DFT results

crystal & space group & system & functional & remark & result \\
\hline
Ca$_{2}$NiTiO$_{5}$ & P2$_{1}$/m & - & the Bethe-Salpeter equation (on r2SCAN's bands) & - & E$_{b}$^BSE (lowest singlet exciton) 0.814 eV; offset above S$_{1}$ of the lowest singlet exciton that is not optically dark 814 meV; singlet–triplet energy gap ΔE$_{ST}$ 697.6 meV \\
Be2BPN4 & Pc & - & HSE06 & - & magnetization M 0.00 μ_B/atom \\
Y$_{2}$Ir$_{3}$Ge$_{5}$ & Ibam & - & Meep, on r2SCAN & - & dense-line contrast of the mask 95.9 %; mask's best-focus shift between two pitches 5.5 nm \\
ScAs & P63/mmc & (11-20) surface & r2SCAN & - & work function Φ 3.96 eV \\
RbNaSn$_{2}$Sb$_{2}$ & P3m1 & - & r2SCAN+rVV10 & - & magnetization M 0.00 μ_B/atom \\
AlGe2Si2As & Imm2 & (011) surface & r2SCAN & may be polar & E$_{surf}$ 1.27 J m-2 \\
LiAgV2Te3 & P63mc & temperature: 300 & Boltzmann equation in r2SCAN & - & mode-averaged phonon linewidth normalized by frequency at 300 K with the r2SCAN meta-GGA 3.2 %; off-diagonal share of κ$_{lat}$ at 300 K with the r2SCAN meta-GGA 7.00 % \\
CoNi3Ge3Sb9 & R-3 & - & r2SCAN & - & ΔE$_{f}$ -0.10 eV atom⁻¹ \\
Ba$_{2}$In$_{4}$AsP$_{3}$ & P3m1 & start: r²SCAN, carriers: holes & G0W0 from r2SCAN, with spin-orbit coupling where it matters, averaged at 300 K, over all directions & - & average hole effective mass (G0W0) 0.15 m_0 \\
Ca$_{3}$HgO$_{4}$ & R$\bar{3}$ & - & r2SCAN & - & calculated band-gap energy 1.82 eV \\
Cu$_{3}$(BO$_{3}$)$_{2}$ & P6/m & - & r2SCAN+U & - & crystal density 2.69 g/cm³; ΔE vs. competing phases 137 meV atom⁻¹ \\
Dy$_{6}$MgSc$_{2}$HfS$_{14}$ & P2/m & - & r2SCAN+rVV10, from the Fermi surface & - & mean free-carrier plasma frequency ω$_{pl}$ 1.84 eV \\